Boltzmann equation in r²SCAN+U+rVV10 run on Ti3MnCl8 (P-3m1, No. 164), temperature: 300 finished: mean relative phonon linewidth at room temperature (BTE, r2SCAN+U) = 2.00 %, κC/(κP + κC) at room temperature (r2SCAN+U phonon BTE) = 2.00 %
HSE06 run on SnIn3Pt3NiTi4Li3 (Cm, No. 8) finished: calculated direct gap Eg^dir = 1.08 eV
r2SCAN run on Zn6Nd2Ge3 (P-62m, No. 189), (20-21) surface plane finished: specific surface energy = 1.14 J m-2
r2SCAN run on zincblende manganese sulfide finished: mass density = 3.40 g cm⁻³, decomposition energy ΔEd (compound minus competing phases) = -99 meV per atom, crystal binding energy relative to isolated atoms = 4.21 eV/atom [observed: density 3.3 g/cm³ (β); MnS (Fm-3m): cohesive energy 185 kcal/mol (six-coordinate structure)]
r²SCAN+rVV10 run on ZrHfSe2 (P-6m2, No. 187) finished: atomic volume = 19.5 Å³/atom
r²SCAN+rVV10 run on Sn2Na2Br3Cl3 (R3, No. 146) finished: mass density = 3.42 g cm⁻³, decomposition energy ΔEd (compound minus competing phases) = 50 meV per atom, crystal binding energy relative to isolated atoms = 3.13 eV/atom
HSE06 run on copper antimony ditelluride (CuSbTe2) (Pnma, No. 62) finished: calculated direct gap Eg^dir = 1.04 eV
r²SCAN+rVV10 run on CsRuC3N3 (Fm-3m, No. 225) finished: shear modulus = 31 GPa, Young modulus = 85 GPa
r2SCAN run on titanium carbide (TiC) (P63/mmc, No. 194), (11-22) surface plane finished: specific surface energy = 2.46 J m-2 [observed: TiC (Fm-3m): mean surface energy 1.19 J/m² (polycrystal)]
G0W0@r²SCAN, with spin-orbit coupling where it matters, at 300 K run on Al2Ga4Sb5As (P3m1, No. 156), start: r²SCAN, carriers: holes finished: m*_DOS (holes, G0W0) = 0.29 m_e
HSE06 with spin-orbit coupling where it matters, at 300 K run on InCd2AgS4 (Cm, No. 8) finished: n-type DOS effective mass md* at the HSE06 level = 0.17 m_e
perturbation theory (r²SCAN) run on In2GeS (Pna21), temperature: 900, bands: hse06, carriers: holes, doping: 19 finished: ε_inf specified in the AMSET settings = 11.4
HSE06 run on nitrosonium hexafluorophosphate ((NO)(PF6)) (P212121, No. 19) finished: calculated direct gap Eg^dir = 4.92 eV
r²SCAN+rVV10 run on TlRbSe (R3m, No. 160) finished: atomic volume = 36.2 Å³/atom
r²SCAN+rVV10 run on AlTlZnSiAs4 (I-4, No. 82) finished: E_form = -0.24 eV/atom
r2SCAN run on TaRbN2 (I-42d, No. 122) finished: mass density = 6.22 g cm⁻³, crystal binding energy relative to isolated atoms = 5.68 eV/atom
r2SCAN run on ZnGaAsS (R3m) finished: ε∞ (r2SCAN) = 7.91
G0W0@r²SCAN run on Ca4N2F (P4/mmm, No. 123) finished: Fermi-level band narrowing in r2SCAN-based single-shot GW = -6 %, width of the occupied bands in r²SCAN-based single-shot GW = 3.07 eV, quasiparticle residue ZF at the Fermi surface in G₀W₀ starting from r2SCAN = 0.58
Boltzmann equation in r²SCAN run on skutterudite Ge3Ir2Se3 finished: wave-like tunneling fraction of the lattice thermal conductivity at room temperature from the Boltzmann transport equation with r2SCAN = 2.22 %, highest-to-lowest directional ratio of lattice thermal conductivity κl at room temperature obtained by solving the BTE with r2SCAN force constants = 1.06, lattice thermal conductivity along the least conductive direction at room temperature (BTE, r2SCAN) = 9.37 W/m·K, r2SCAN Boltzmann-equation mean phonon linewidth relative to frequency at room temperature = 0.35 %, lattice thermal conductivity (κxx + κyy + κzz)/3 at room temperature (r2SCAN, BTE) = 9.76 W/m·K
r2SCAN run on GaKCs2OS2 (P21/c, No. 14) finished: total magnetic moment per atom = 0.00 μ_B/atom
r2SCAN run on actinium oxide (Ac2O3) (P-3m1, No. 164) finished: total magnetic moment per atom = 0.00 μ_B/atom
r2SCAN run on YZn5 (P6/mmm) finished: total magnetic moment per atom = 0.00 μ_B/atom
HSE06 run on thallium dihydrogen phosphate (TlH2PO4) (P-1, No. 2) finished: calculated VBM–CBM gap = 5.42 eV
r2SCAN run on monoclinic tungsten trioxide (P21/c, No. 14), (100) surface plane finished: specific surface energy = 1.08 J m-2